Simulation summary

* Cs2SiP2 in Ibam: r2SCAN bulk modulus 20 GPa
* Co6MnB3 in P63mc: r2SCAN bulk modulus 228 GPa
* Cd11Hg5P32 in P1: r2SCAN+rVV10 bulk modulus 65 GPa
* InLiO2 in R-3m: r2SCAN+rVV10 bulk modulus 110 GPa
* BiInTi2 in P4/nmm: r2SCAN bulk modulus 34 GPa
* CoAl3 in P63/mmc: r2SCAN bulk modulus 140 GPa
* ZrCuGe2 in P4/nmm: r2SCAN bulk modulus 126 GPa
* V6O7 in R-3: r2SCAN bulk modulus 185 GPa
* AlSbO4 in I41md: r2SCAN bulk modulus 222 GPa
* Al2MoTi3 in P-3m1: r2SCAN bulk modulus 146 GPa
* Sr2ZnHfO5 in Ima2: r2SCAN bulk modulus 120 GPa
* TaInBe2N4 in I-42m: r2SCAN+rVV10 bulk modulus 175 GPa
* Pd15RhY4 in P4/mmm: r2SCAN bulk modulus 146 GPa
* Mg3Ag4TeO8 in R-3m: r2SCAN bulk modulus 117 GPa
* SnCd14Se16 in Pma2: r2SCAN+rVV10 bulk modulus 45 GPa
* SnRhSr2 in Amm2: r2SCAN bulk modulus 35 GPa
* Na in P42/mnm: r2SCAN bulk modulus 7 GPa; vs observed: Na (Im-3m): bulk modulus 6.8 GPa (300 K)
* Zn3MgO4 in Pmn21: r2SCAN+rVV10 bulk modulus 146 GPa
* GaNdCl4 in I41/amd: r2SCAN+rVV10 bulk modulus 38 GPa
* InLa3B in Pm-3m: r2SCAN bulk modulus 47 GPa
* Mg8ZnN6 in P63/mcm: r2SCAN bulk modulus 121 GPa
* orthorhombic ZnSnN2 in Pna21: PBEsol bulk modulus 148 GPa
* MgNi3B in Pm-3m: r2SCAN+rVV10 bulk modulus 168 GPa
* RaNi2B2 in Cmcm: r2SCAN bulk modulus 85 GPa